DFT results

WF6 on clean TiN(100) (coverage 0.86 per nm², intact) was studied in RPA@PBEsol//r2SCAN+rVV10 (remark: not checked against measurements), where its adsorption energy E_ads (negative = exothermic) equals -3.31 eV. Within HSE06-D3//r2SCAN+rVV10, atomic F adsorbed on AlN(0001), with OH on three in four of the top Al atoms and H2O on the rest (coverage 1.00 per nm²) (remark: not checked against measurements; the slab has an unscreened polarization field; the surface is metastable, as it has a lower form; a bond of the surface opens) is found to have an adsorption energy E_ads (negative = exothermic) of -1.77 eV and an E_ads (vs. ½ F2) of -0.99 eV.